Calculated properties

CaTl₃K₃Br₈ (R3̄m) by r2SCAN+rVV10 shifted to the HSE06 gap => direct absorption onset at α = 1 μm⁻¹ 4.47 eV, computed absorption edge offset above E_g 0.11 eV, direct absorption onset at α = 10 μm⁻¹ 5.02 eV, absorption coefficient at 589 nm from direct transitions 0.00 per μm, ideal solar cell efficiency for a 0.5 μm thick absorber with direct absorption only 0.0 %
Zn₁₆PtZr₂ (R3m) by r2SCAN meta-GGA => average atomic basin volume of zirconium from Bader analysis 16.5 Å³, average atomic basin volume of platinum from Bader analysis 21.0 Å³, average atomic basin volume of zinc from Bader analysis 14.1 Å³
AgYCaSe₃ (P2₁/m) by r2SCAN meta-GGA => V_zz at the Ag nucleus 4.21 ×10²¹ V/m², η_Q(Ag) 0.04, V_zz at the Ca nucleus -1.14 ×10²¹ V/m², η_Q(Ca) 0.50, magnitude of e²qQ/h at the Ca site 1.13 MHz, highest zero-field quadrupole resonance frequency of the Ca nuclei 0.235 MHz
BaNi2Si (Pmmn) by r2SCAN meta-GGA => bare conduction-electron plasma energy E_p 3.63 eV, smallest principal Drude plasma energy ħω_p 1.45 eV, lowest plasmon energy ħω_pl 11.28 eV, plasmonic quality factor −ε_1/ε_2 at 633 nm 0.08, opaque-surface solar absorptance α_sol 46 %, VLT (10 nm film) 32 %
Ni₃MgB₂ (P6₄22) by r2SCAN meta-GGA => B–B nearest-neighbor distance 1.90 Å, minimum nickel–boron bond distance d_min 1.99 Å, minimum magnesium–boron bond distance d_min 2.60 Å
Cr₂MnLi₃S₆ (C2/m) by r2SCAN meta-GGA => formation energy relative to the convex hull 24 meV atom⁻¹, atomisation energy per atom 3.95 eV atom⁻¹, theoretical density 3.20 g/cm^3
Ga₅ZnAg (C2/c) by r2SCAN meta-GGA => minimum silver–gallium bond distance d_min 2.62 Å, Ga–Ga nearest-neighbor distance 2.63 Å, minimum zinc–gallium bond distance d_min 2.65 Å
InZnIr (Pmmm) by r2SCAN meta-GGA => small-sphere absorption in water over the 400–700 nm range 32 μm²/μm³, small-sphere absorption in water over the 700–1350 nm range 8.2 μm²/μm³
La4IrIn3 (P4/mmm) by r2SCAN meta-GGA => Bader partial charge averaged over La sites 1.23 e, Bader partial charge averaged over Ir sites -1.72 e, Bader partial charge averaged over In sites -1.07 e
CuPrGe₂ (Cmcm) by r2SCAN meta-GGA => stiffness matrix element C11 131 GPa, stiffness matrix element C12 61.8 GPa, stiffness matrix element C13 61.7 GPa, stiffness matrix element C22 173 GPa, stiffness matrix element C23 78.9 GPa, stiffness matrix element C33 132 GPa
C22H28N4O6 (P-1) by r2SCAN+rVV10 => minimum hydrogen–nitrogen bond distance d_min 1.02 Å, minimum hydrogen–oxygen bond distance d_min 1.03 Å, minimum carbon–hydrogen bond distance d_min 1.08 Å, minimum carbon–oxygen bond distance d_min 1.22 Å, minimum carbon–nitrogen bond distance d_min 1.34 Å, C–C nearest-neighbor distance 1.38 Å
PdCaSr₃ (C2/m) by r2SCAN meta-GGA => average atomic basin volume of strontium from Bader analysis 41.5 Å³, average atomic basin volume of calcium from Bader analysis 29.0 Å³, average atomic basin volume of palladium from Bader analysis 63.1 Å³
Zn₃Pt₂Sr₂ (C2/m) by r2SCAN meta-GGA => N(E_F) 0.40 per eV per atom
SnTa₅B₂ (I4/mcm) by r2SCAN meta-GGA => tantalum 5d occupation number per atom 4.0, band center ε_5d − E_F of occupied Ta states -2.41 eV, tin 5s occupation number per atom 1.2, band center ε_5s − E_F of occupied Sn states -8.85 eV, tin 5p occupation number per atom 3.0, band center ε_5p − E_F of occupied Sn states -3.62 eV
Sn₄Cu₃CaO₁₂ (Im3̄) by r2SCAN meta-GGA => magnetic moment 0.15 μB per atom
Ti₂AlRbO₆ (C2/c) by r2SCAN shifted to the HSE06 gap => direct absorption onset at α = 1 μm⁻¹ 4.91 eV, computed absorption edge offset above E_g 0.05 eV, direct absorption onset at α = 10 μm⁻¹ 5.36 eV, absorption coefficient at 589 nm from direct transitions 0.00 per μm, ideal solar cell efficiency for a 0.5 μm thick absorber with direct absorption only 0.0 %